First-principles data

In3Ni2Zr (space group P6/mmm) by PBEsol => density of states N(E) averaged over approximately EF ± 0.2 eV 0.514 states/eV per atom, Hill shear modulus 53.73 GPa, E_Hill 140.0 GPa, C11 167.8 GPa, C12 87.47 GPa, C13 86.45 GPa
AlZr2 (space group I4/mcm), uniaxial [100] strain of +4.5% by PBEsol => density of states N(E) averaged over approximately EF ± 0.2 eV 1.135 states/eV per atom, E_strained − E_unstrained 10.62 meV/atom, tension-positive uniaxial stress 4.058 GPa
Ru2LaBaGe2 (space group P4mm) by r2SCAN+SOC => density of states N(E) averaged over approximately EF ± 0.2 eV 0.640 states/eV per atom
SnTi3 (space group Pm-3m), (001)-plane biaxial strain: +1.6%, cell clamped out of plane by BEEF-vdW => density of states N(E) averaged over approximately EF ± 0.2 eV 1.582 states/eV per atom, average Fermi velocity 1.854 10⁵ m/s, E_strained − E_unstrained 5.544 meV/atom, mean biaxial stress (tension positive) 3.450 GPa
NbSiBi (space group P4/nmm) by MS1 => density of states N(E) averaged over approximately EF ± 0.2 eV 0.261 states/eV per atom
IrTaHf2 (space group P4/mmm) by r²SCAN => density of states N(E) averaged over approximately EF ± 0.2 eV 0.778 states/eV per atom, average Fermi velocity 4.076 10⁵ m/s, ħω_p (directional average) 4.819 eV, intraband plasma frequency ωp (E ∥ ab) 5.454 eV, Drude ħω_p (c-axis component) 3.189 eV, (ρλ)_avg over directions 11.09 10⁻¹⁶ Ω m²
SrZnSi (space group P63/mmc), on the lattice of BaZnSi by PBEsol => density of states N(E) averaged over approximately EF ± 0.2 eV 0.334 states/eV per atom, ħω_p (directional average) 2.610 eV, intraband plasma frequency ωp (E ∥ ab) 3.024 eV, Drude ħω_p (c-axis component) 1.465 eV, (ρλ)_avg over directions 34.46 10⁻¹⁶ Ω m², basal-plane resistivity scaling figure of merit (ρ0λ) 26.34 10⁻¹⁶ Ω m²
Ga3Zn2Ca (space group P6/mmm) by TM => density of states N(E) averaged over approximately EF ± 0.2 eV 0.365 states/eV per atom
NbMoS2Se2 (space group P-6m2) by HSE06+D3(BJ) => density of states N(E) averaged over approximately EF ± 0.2 eV 0.385 states/eV per atom
delafossite PdCoO2 (space group R-3m) by LAK => density of states N(E) averaged over approximately EF ± 0.2 eV 0.125 states/eV per atom
Ga2Cu2S5 (space group P-3m1) by r2SCAN+SOC => density of states N(E) averaged over approximately EF ± 0.2 eV 0.467 states/eV per atom
NbHf3C2N2 (space group Cmmm) by HISS+SOC => density of states N(E) averaged over approximately EF ± 0.2 eV 0.234 states/eV per atom
Ni2SrAs2 (space group I4/mmm), (100)-plane biaxial strain: +3%, cell clamped out of plane by r²SCAN => density of states N(E) averaged over approximately EF ± 0.2 eV 0.628 states/eV per atom, E_strained − E_unstrained 15.51 meV/atom, mean biaxial stress (tension positive) 4.330 GPa
Zr2Ti2N3 (space group C2/m) by WC => density of states N(E) averaged over approximately EF ± 0.2 eV 0.383 states/eV per atom
VNiF6 (space group R-3) by rVV10 (remark: not the ground state) => density of states N(E) averaged over approximately EF ± 0.2 eV 0.694 states/eV per atom, degree of spin polarisation around EF 96.89 %, maximum spin magnetic moment on a single atom 1.677 μB
CuNb3N (space group Pm-3m) by r²SCAN => density of states N(E) averaged over approximately EF ± 0.2 eV 0.848 states/eV per atom, ħω_p (directional average) 4.186 eV, (ρλ)_avg over directions 9.304 10⁻¹⁶ Ω m²